First-principles data

Compound	Case	Method	Remark	Result
otherwise H-passivated (110) surface of Si	band of the symmetric Ge-H stretch of GeH3 bonded to Ge (one mode per cell) at the reacting site before the step GeH3* → GeH* + H2(g) (at two bonded surface atoms (Ge-GeH3 and Ge-H)), 1.3 nm² surface cell	r²SCAN+rVV10	-	mean length of the stretching bonds 1.532 Å; Cartesian force constant between the bond's two atoms (along the bond) 15.6 eV/Å²
gas-phase dissociative electron attachment e⁻ + ZrCl2(OEt) → ZrCl2⁻ + OEt	-	PBE0-D3(BJ)//ωB97X-D3(BJ)	not checked against measurements; a structure keeps a stray imaginary mode	thermochemical threshold energy at 0 K 3.81 eV